First-principles data

At the DFT-PBEsol level, Ni segregant at the coincidence interface between Ir(111) and β-Si3N4(0001) (interfacial solute density of one atom per 1.60 nm², 25:3 surface cells in coincidence at 30°, Si3N4 side strained by 3.2% and 3.2%) (remark: the same calculation in r2SCAN missed its lab check; an idealized interface, with no sites tried inside the Si3N4; the fracture surfaces are metastable; includes a transfer of charge that parted faces wouldn't have) shows a ΔW_sep per solute atom (Rice-Wang), solute on the Si3N4 fracture surface, negative for embrittlement of 1.22 eV.

At the r²SCAN+rVV10//rev-vdW-DF2 level, Si3H8* → SiH3SiH2SiH2* + H* on the Si-terminated Mo3Si(110) surface with 3.7 PF3/nm² preadsorbed (1.35 nm² surface supercell) (remark: the same calculation in rev-vdW-DF2 missed its lab check on clean surfaces' barriers; the layer rearranges into a higher form than its reference, and a lower one may exist) shows a barrier height from the adsorbed reactant to the transition state of 0.14 eV, a reverse activation barrier from the separately adsorbed products of 0.37 eV, an energy of the activated complex relative to the reactant in the gas phase of -1.43 eV and a TS energy shift, covered minus clean surface, gas-referenced of 0.63 eV.

At the PBEsol on HSE06 geometries level, Ni on Ti's site in rutile TiO2 (space group P42/mnm) (charge -1, spin 1/2, about C2h symmetry, nucleus: Ni with 6 O at 1.91 to 2.05 Å, part of the defect and with the most spin) (remark: transition-metal guests' couplings missed their lab check; much of the isotropic part may be the PAW potential's error; the orbital term is left out, and may be large) shows an isotropic component of the nickel-61 hyperfine tensor of 34.7 MHz.

At the DFT-r2SCAN level, a complex of a N dopant on an O site and a Sr dopant on a Hf site in hafnium zirconium oxide HfZrO4 (space group Pc, #7) (polar orthorhombic phase, Hf and Zr in alternate (001) planes, charge +1, at a 3-fold site of O, C1 symmetry, local vibrational mode: the only one) shows a kinetic energy distribution (KED) fraction for the N atom in the defect of 0.57, a mode kinetic energy fraction on O at 1.47 Å from the defect N atom (higher value of 2 such neighbors) of 0.29 and a fractional contribution to the mode's kinetic energy from the smaller contributor of 2 oxygen atoms 1.47 Å from the defect's nitrogen of 0.13.

At the DFT-HSE06 level, a complex of As on the B site and a Be dopant on a B site in c-BAs (most stable geometry for each charge state) (remark: not checked against measurements) shows a thermodynamic transition level ε(0/-1) relative to the valence band maximum at a hydrostatic volumetric strain of -1.5% of 1.629 eV, a thermodynamic transition level ε(0/-1) relative to the valence band maximum at a hydrostatic volumetric strain of +1.5% of 1.621 eV, an E_v-referenced 0/-1 charge-state transition energy at -2% biaxial strain in the (001) plane, most favourable orientation of 1.483 eV, an E_v-referenced 0/-1 charge-state transition energy at +2% biaxial strain in the (001) plane, most favourable orientation of 1.377 eV, a (0/-1) charge transition level above the VBM at -1% strain under uniaxial stress along [110], most favorable defect orientation of 1.539 eV and a (0/-1) charge transition level above the VBM at +1% strain under uniaxial stress along [110], most favorable defect orientation of 1.538 eV.

At the optB88-vdW//rev-vdW-DF2 level, the reaction SiH2I2* → SiH2I* + I* on Ni-terminated δ-Ni2Si(100) (axes b < a < c) precovered with 5.7 I per nm² (1.05 nm² cell) (remark: the same calculation in rev-vdW-DF2 missed its lab check on clean surfaces' barriers; an adsorbed state may be short-lived; a lower path, on which other bonds change too, may exist) shows a barrier height from the adsorbed reactant to the transition state of 1.04 eV and a reverse activation barrier from the separately adsorbed products of 1.02 eV.

At the DD-RSH-CAM level, a Br dopant on a F site in rhombohedral YOF (remark: the carriers may be the host's own; a charge may not be stable; the host's gap may be too wide) shows a (3+/2+) defect level above the top of the valence band of 1.19 eV and a (3+/2+) defect level below the bottom of the conduction band of 7.33 eV.

At the ωB97X-D3(BJ) level, the transition state of the gas-phase protolysis Cu(P(CH3)3)Cp + HCl → Cu(P(CH3)3)Cl + CpH (singlet pathway) shows an imag. freq. (abs. value) of 32 cm⁻¹ and a Hirshfeld charge of the first reactant fragment of 0.06 e.

At the DFT-r2SCAN level, an In atom (with a share of the trapped electrons; neighbours O at 2.15, 2.20, 2.20, 2.27 and 2.37 Å; nearest metal In at 2.82 Å; 2.1 Å from the defect) at an O vacancy with one H 2.6 Å away (charge -1; as H on metal; the missing O was bonded to 4 In; the metals nearest to the vacant site are In at 1.8 Å, In at 2.1 Å, In at 2.3 Å, In at 3.0 Å and In at 3.9 Å) in In2O3 with an amorphous structure (remark: not checked against measurements; a learned potential made the glass; it may ionize in a larger cell; metals trap two of the electrons, and in HSE06 such forms are almost never as stable as charge +1; without the cell's charged background, about 0.2 eV higher per unit of positive charge; with the core hole its sign may differ) shows an In 1s binding energy shift without final-state effects, relative to the In average in the defect-free film of 0.42 eV and an In 1s binding energy shift in the initial-state approximation, relative to the same atom without the defect of 0.34 eV.

According to PW6B95-D3(BJ)//ωB97X-D3(BJ), the gas-phase protolysis Mo((CH3)3CN)2Cl2 + N2H4 → Mo((CH3)3CN)2(NH2NH)Cl + HCl (remark: the same calculation in ωB97M-V missed its lab check on transition metals' reaction enthalpies) has an enthalpy change of the reaction at 298 K of 42.1 kJ/mol.

According to DFT-r2SCAN, an O atom (bonded to 2 Ga and 1 Zn; 2.89 Å from the defect) at an O vacancy with one H 3.8 Å away (charge -1; as H on metal; the missing O was bonded to 3 Ga; the metals nearest to the vacant site are Ga at 1.4 Å, In at 2.1 Å, Zn at 2.4 Å, Ga at 3.3 Å and Ga at 3.4 Å) in amorphous indium gallium zinc oxide with an atomic ratio of In:Ga:Zn = 1:3:2 (remark: not checked against measurements; a learned potential made the glass; metals trap two of the electrons, and in HSE06 such forms are almost never as stable as charge +1; without the cell's charged background, about 0.2 eV higher per unit of positive charge; with the core hole its sign may differ) has an O 1s binding energy shift without final-state effects, relative to the O average in the defect-free film of -0.07 eV and an O 1s binding energy shift in the initial-state approximation, relative to the same atom without the defect of -0.27 eV.

According to DFT-HSE06, F interstitial near the amorphous Al2O3/amorphous InGaZn4O7 interface (in amorphous InGaZn4O7, 7.0 Å from interface 1, coordinated by 1 In and 1 Zn in charge state +1 and by 1 In and 1 Zn in charge state -1) (remark: one site in one model; this method missed its lab check) has a 17O isotropic hyperfine interaction at the main spin-bearing atom, charge state 0 of -62.9 MHz.